Calculated properties

1. Cs$_{2}$Nb$_{4}$O$_{11}$ (No. 74): r2SCAN shifted to the HSE06 gap long-wavelength refractive index 2.04, electronic contribution to the dielectric constant 4.15, refractive index n (λ = 589 nm) 2.10, long-wavelength birefringence 0.102, double refraction for 589 nm light 0.119, V-number 23